DFT results

Crystal  Space group  Functional  Result
anti-Ruddlesden-Popper Ca4Sb2O  I4/mmm  diffusion Monte Carlo on cohesion (with LDA's fixed nodes)  diffusion Monte Carlo cohesive energy 4.01 eV/atom
Na3SmSb2  Ia-3  r2SCAN+rVV10  volume 32.6 Å^3/atom
Cu₂Mn₃Se₄  #215  DFT-r2SCAN  formation enthalpy -0.63 eV/atom
ScGaN₂  #33  DFT-r2SCAN  magnetic moment per atom 0.00 μ_B/atom